Calculated properties

| compound | symmetry | system | functional | remark | result |
|---|---|---|---|---|---|
| MnFe3Co | I4mm | - | PBEsol+DMFT | - | largest lasting moment of a d shell in the paramagnet 2.186 μB; largest instantaneous moment of a d shell 2.832 μB |
| MgMn2Hg2Te5 | Imm2 | - | PBEsol+DMFT | - | largest lasting moment of a d shell in the paramagnet 4.818 μB; largest instantaneous moment of a d shell 4.837 μB |
| ScHf2VC4 | P2/m | - | PBEsol+DMFT | - | largest lasting moment of a d shell in the paramagnet 0.054 μB; largest instantaneous moment of a d shell 1.700 μB; mass enhancement of the quasiparticles 1.051 |
| Fe2NiAl3 | P4/mmm | - | PBEsol+DMFT | - | largest lasting moment of a d shell in the paramagnet 0.476 μB; largest instantaneous moment of a d shell 1.680 μB; mass enhancement of the quasiparticles 1.587 |
| ordered LaNiSn0.5Si0.5N | P4mm | - | PBEsol+DMFT | - | largest lasting moment of a d shell in the paramagnet 0.083 μB; largest instantaneous moment of a d shell 0.969 μB; mass enhancement of the quasiparticles 1.184 |
| MnCr3Te4 | P-42m | - | PBEsol+DMFT | - | largest lasting moment of a d shell in the paramagnet 4.057 μB; largest instantaneous moment of a d shell 4.195 μB |
| Fe9Al2Si | P-3m1 | - | PBEsol+DMFT | - | largest lasting moment of a d shell in the paramagnet 1.607 μB; largest instantaneous moment of a d shell 2.234 μB; mass enhancement of the quasiparticles 3.999 |
| Mo2Cr3Fe | R-3m | at the lattice parameters of Nb2Cr3Fe | PBEsol+DMFT | - | largest lasting moment of a d shell in the paramagnet 0.716 μB; largest instantaneous moment of a d shell 1.998 μB; mass enhancement of the quasiparticles 1.414 |
| Zr4Ir2Co | R-3m | +2% biaxial strain in the (0001) plane, other dimensions held | PBEsol+DMFT | - | largest lasting moment of a d shell in the paramagnet 0.764 μB; largest instantaneous moment of a d shell 1.584 μB; mass enhancement of the quasiparticles 1.611 |
| grattarolaite (Fe3PO7) | R3m | - | PBEsol+DMFT | not the ground state | largest lasting moment of a d shell in the paramagnet 4.712 μB; largest instantaneous moment of a d shell 4.738 μB |
| RuRh3Co2 | P3m1 | - | PBEsol+DMFT | - | largest lasting moment of a d shell in the paramagnet 1.030 μB; largest instantaneous moment of a d shell 1.741 μB; mass enhancement of the quasiparticles 1.927 |
| Ti4C2PSe | P-6m2 | - | PBEsol+DMFT | - | largest lasting moment of a d shell in the paramagnet 0.070 μB; largest instantaneous moment of a d shell 1.551 μB; mass enhancement of the quasiparticles 1.113 |
| CoNiInSb | Pmn21 | - | PBEsol+DMFT | - | largest lasting moment of a d shell in the paramagnet 0.210 μB; largest instantaneous moment of a d shell 1.369 μB; mass enhancement of the quasiparticles 1.391 |
| AgAuNiSn | P3m1 | at 2.5 GPa | PBEsol+DMFT | - | largest lasting moment of a d shell in the paramagnet 0.049 μB; largest instantaneous moment of a d shell 0.943 μB; mass enhancement of the quasiparticles 1.212 |
| NbPdSi | Pnma | (010) biaxial strain, ε = +2.4% | PBEsol+DMFT | - | largest lasting moment of a d shell in the paramagnet 0.125 μB; largest instantaneous moment of a d shell 1.740 μB; mass enhancement of the quasiparticles 1.100 |
| spinel nickel germanate | - | at 7.5 GPa | PBEsol+DMFT | - | largest lasting moment of a d shell in the paramagnet 1.865 μB; largest instantaneous moment of a d shell 1.901 μB |
| CrSn2O6 | P42/mnm | - | PBEsol+DMFT | - | largest lasting moment of a d shell in the paramagnet 2.007 μB; largest instantaneous moment of a d shell 2.330 μB |
| ScPtNiGa | P63mc | - | PBEsol+DMFT | - | largest lasting moment of a d shell in the paramagnet 0.048 μB; largest instantaneous moment of a d shell 0.992 μB; mass enhancement of the quasiparticles 1.089 |
| BaPbMnO4 | I4mm | - | PBEsol+DMFT | - | largest lasting moment of a d shell in the paramagnet 2.913 μB; largest instantaneous moment of a d shell 3.115 μB |
| HfTi3MoSe10 | P3m1 | - | PBEsol+DMFT | - | largest lasting moment of a d shell in the paramagnet 0.244 μB; largest instantaneous moment of a d shell 1.877 μB; mass enhancement of the quasiparticles 1.125 |
| Ni5Ag3 | Pmm2 | - | PBEsol+DMFT | - | largest lasting moment of a d shell in the paramagnet 0.473 μB; largest instantaneous moment of a d shell 1.030 μB; mass enhancement of the quasiparticles 2.942 |
| TaFeSb | P63mc | - | PBEsol+DMFT | - | largest lasting moment of a d shell in the paramagnet 0.093 μB; largest instantaneous moment of a d shell 1.699 μB |
| CuWS4 | P2/c | at 4 GPa | PBEsol+DMFT | - | largest lasting moment of a d shell in the paramagnet 0.026 μB; largest instantaneous moment of a d shell 0.508 μB; mass enhancement of the quasiparticles 1.009 |
| NbMo2O8 | P-3m1 | - | PBEsol+DMFT | - | largest lasting moment of a d shell in the paramagnet 0.161 μB; largest instantaneous moment of a d shell 1.397 μB; mass enhancement of the quasiparticles 1.062 |